Calculated properties

## Sn3SiGe4 in Amm2, +1.6% [001] uniaxial strain
GGA-PBE results
longest distance from Sn to its first shell of neighbours: 2.798 Å
mean transverse strain: -0.467 %

## WSnSe4 in Pmn21, at a pressure of 1 GPa
rev-vdW-DF2 results
longest distance from Sn to its first shell of neighbours: 2.874 Å
change in volume: -2.866 %

## GeSnO4 in Cmmm, -1.5% [010] uniaxial strain
GGA-PBEsol results
longest distance from Sn to its first shell of neighbours: 2.048 Å
mean transverse strain: 0.149 %

## SnSSe in Cm, -2.4% equibiaxial strain in (100)
PBE+D3(BJ) results
longest distance from Sn to its first shell of neighbours: 2.715 Å
strain normal to the (100) plane: 2.261 %

## MgSnZn2O4 in Cm, +1.5% [001] uniaxial strain
rev-vdW-DF2 results
longest distance from Sn to its first shell of neighbours: 2.323 Å
mean transverse strain: -0.431 %

## ZnSnAl4O8 in C2/m, +1.5% equibiaxial strain in (001)
GGA-PBEsol results
longest distance from Sn to its first shell of neighbours: 2.286 Å
strain normal to the (001) plane: -1.376 %

## SnGeSiN4 in Pm, +2% equibiaxial strain in (001)
GGA-PBE results
longest distance from Sn to its first shell of neighbours: 2.116 Å
strain normal to the (001) plane: -1.654 %

## HfSnO4 in Cmmm, +3% uniaxial strain along [100]
GGA-PBE results
longest distance from Sn to its first shell of neighbours: 2.167 Å
mean transverse strain: -0.380 %

## SnPbZrNbO6 in Imm2, +1.5% uniaxial strain along [100]
r²SCAN results
longest distance from Sn to its first shell of neighbours: 2.381 Å
mean transverse strain: -0.582 %

## SnSiO4 in C2, +1% equibiaxial strain in (010)
LDA results
longest distance from Sn to its first shell of neighbours: 1.932 Å
strain normal to the (010) plane: -0.655 %

## SnSiGe2 in Cm, -3% equibiaxial strain in (100)
GGA-PBEsol results
longest distance from Sn to its first shell of neighbours: 2.634 Å
strain normal to the (100) plane: 2.169 %

## SnGe9 in Imm2, -1% biaxial strain in the (100) plane
r²SCAN results
longest distance from Sn to its first shell of neighbours: 2.614 Å
strain normal to the (100) plane: 0.454 %

## SnGe7 in Amm2, -1% [100] uniaxial strain
GGA-PBEsol results
longest distance from Sn to its first shell of neighbours: 2.596 Å
mean transverse strain: 0.262 %

## SnGe3S2Se2 in Pm, +0.8% equibiaxial strain in (001)
rev-vdW-DF2 results
longest distance from Sn to its first shell of neighbours: 2.765 Å
strain normal to the (001) plane: -0.430 %

## SiSn in Pmma, +1.5% equibiaxial strain in (001)
GGA-PBE results
longest distance from Sn to its first shell of neighbours: 2.806 Å
strain normal to the (001) plane: -1.249 %

## SnSb in Pmna
GGA-PBEsol results
longest distance from Sn to its first shell of neighbours: 3.131 Å